Compound; System; Functional; Remark; Result
Si-Ge bond oxidation in an aqueous medium with ClO⁻ as the oxidant (SiGe represented by a Si(OH)3-GeH3 cluster); 3 extra explicit waters, c(etchant) = 1 mol/L, oxidation in one step; ωB97M-V/SMD//B3LYP-D4; this method missed its lab check; "electronic energy of the reactant complex relative to the separated reactants -55.3 kJ/mol; electronic energy of the transition state relative to the separated reactants (Si-O forms, Ge-O forms, Si-Ge breaks and O-Cl breaks) -40.6 kJ/mol; electronic energy of the product complex relative to the separated reactants -529.7 kJ/mol"
ZnF2(101); reaction Zn* + 2 F* + HCl(g) → Zn vacancy + ZnFCl(g) + HF(g) at a top Zn atom (originally bonded to 5 F), periodic surface cell, 1.32 nm² in area; HSE06-D3(BJ)//r2SCAN+rVV10; r2SCAN+rVV10 missed its lab check on which materials etch; overall reaction energy per atom removed 2.75 eV
second transition state in the aqueous cleavage of the Si-C bond of Si(OH)2-CH2 in the ring Si(OH)2CH2(SiH2CH2) (a cluster model of SiC or SiCO) by F⁻; "3 further explicit waters, etchant at 1 mol/L, associative path; at this point: Si-C breaks and H transfer"; ωB97M-V/SMD//B3LYP-D4; -; "Si-C Wiberg bond order (bond to the leaving group) 0.21; intrinsic atomic orbital charge on the central Si 1.81 e; intrinsic atomic orbital charge on the leaving C -1.24 e"
α-Ga2O3 (R-3c) doped with Mo on 6.25% of the Ga sites (2.6×10²¹ cm⁻³); periodic array of neutral dopants, at the undoped r2SCAN lattice, site symmetry 3; r²SCAN; not checked against measurements; "mean nearest-neighbor distance of Mo 2.084 Å; shortest nearest-neighbor distance of Mo 2.059 Å; longest nearest-neighbor distance of Mo 2.109 Å; displacement of Mo from the lattice site 0.05 Å; magnetic moment per dopant 3 μB; mean nearest-neighbor distance of the replaced atom in the undoped host 1.999 Å"
one Cl atom replacing one O atom in amorphous In-Ga oxide (In:Ga atomic ratio 1:1); oxygen position formerly bound to gallium (1.83 Å) and indium (2.09, 2.10 Å), electron chemical potential at the CBM, atomic references ½Cl2 and ½O2; HISS; "a learned potential made the glass; not checked against measurements; one site in one model; includes a lasting rearrangement of the glass"; formation energy (charge +1) 1.84 eV
amorphous Ga-Zn oxide (Ga:Zn = 2:1); "O atom (bonded to 1 Ga and 3 Zn; 3.03 Å from the defect) at an O vacancy (charge 0; the missing O was bonded to 2 Ga and 2 Zn; nearest metals Zn at 1.6 Å, Zn at 1.6 Å, Ga at 1.9 Å, Ga at 2.5 Å and Ga at 3.5 Å)"; r²SCAN; "not checked against measurements; a learned potential made the glass; with the core hole its sign may differ"; "initial-state O 1s binding-energy shift (relative to its element's mean in the defect-free film) 0.33 eV; initial-state O 1s binding-energy shift (relative to the same atom without the defect) -0.18 eV"
β-ZrF4(-111); reaction ZrH2* + F* + H2(g) → ZrH3* + HF(g) at a top Zr atom (originally bonded to 6 F), 1.80 nm² cell; HSE06-D3(BJ)//r2SCAN+rVV10; not checked against measurements; reaction energy of the ligand's uptake 1.75 eV
reaction MoO2(acac)2* → MoO2(acac)* + acac* on Mo(110) precovered with 4.6 H per nm²; 1.75 nm² cell, acac: acetylacetonate; RPBE//rev-vdW-DF2; "an adsorbed state may be short-lived; the barrier may be too high, as the path starts above the reactants' lowest state; only an estimate, as no saddle converged; further bonds break past the saddle"; activation barrier from the adsorbed reactant 0.87 eV